TaW2Ga (space group Ama2)
functional: SevenNet-0 (machine-learned potential)
lowest Γ-point phonon frequency excluding acoustic modes (imaginary reported as negative): 54.56 cm⁻¹

Co5Cu2Ag7 (space group P4/mmm)
functional: MACE-MPA-0 (machine-learned potential)
lowest Γ-point phonon frequency excluding acoustic modes (imaginary reported as negative): 29.42 cm⁻¹

W2Nb3Ni (space group Pmmm)
functional: PET-OMat-S (machine-learned potential)
lowest Γ-point phonon frequency excluding acoustic modes (imaginary reported as negative): -46.96 cm⁻¹

MgLi2SiTe4 (space group I-42m)
functional: PET-OMat-S+D3(BJ) (machine-learned potential)
lowest Γ-point phonon frequency excluding acoustic modes (imaginary reported as negative): 43.96 cm⁻¹

La3Ru2Sn3 (space group C2/m)
functional: DFT-PBEsol
lowest Γ-point phonon frequency excluding acoustic modes (imaginary reported as negative): 42.26 cm⁻¹

NiAlAsSe (space group R3m)
functional: DFT-PBEsol
lowest Γ-point phonon frequency excluding acoustic modes (imaginary reported as negative): 50.93 cm⁻¹

La3NiGa5 (space group P-62m)
functional: PET-OMat-S (machine-learned potential)
lowest Γ-point phonon frequency excluding acoustic modes (imaginary reported as negative): 71.87 cm⁻¹

CaWAs3 (space group C2/m)
functional: PET-OMAD-S (machine-learned potential)
lowest Γ-point phonon frequency excluding acoustic modes (imaginary reported as negative): 53.43 cm⁻¹

ScCuPb (space group P63mc)
functional: PET-OMat-S (machine-learned potential)
lowest Γ-point phonon frequency excluding acoustic modes (imaginary reported as negative): 71.37 cm⁻¹

La2Co2ZnCd (space group P-3m1)
functional: MACE-MPA-0 (machine-learned potential)
lowest Γ-point phonon frequency excluding acoustic modes (imaginary reported as negative): 26.17 cm⁻¹

Sr4Ni3P (space group Pmm2)
functional: DFT-PBEsol
lowest Γ-point phonon frequency excluding acoustic modes (imaginary reported as negative): 46.08 cm⁻¹

Sc6CN2 (space group C2/m)
functional: DFT-PBEsol
lowest Γ-point phonon frequency excluding acoustic modes (imaginary reported as negative): 173.8 cm⁻¹

Mg6Pd8PbAs (space group P2/m)
functional: PET-OMAD-S (machine-learned potential)
lowest Γ-point phonon frequency excluding acoustic modes (imaginary reported as negative): 53.08 cm⁻¹

Hf4AuIn3 (space group I4/mmm)
functional: PET-OMat-S (machine-learned potential)
lowest Γ-point phonon frequency excluding acoustic modes (imaginary reported as negative): 61.80 cm⁻¹

ZrRuFeSi (space group F-43m)
functional: SevenNet-0 (machine-learned potential)
lowest Γ-point phonon frequency excluding acoustic modes (imaginary reported as negative): 81.63 cm⁻¹

HfNbSnS6 (space group R3)
functional: r²SCAN+rVV10
lowest Γ-point phonon frequency excluding acoustic modes (imaginary reported as negative): 49.33 cm⁻¹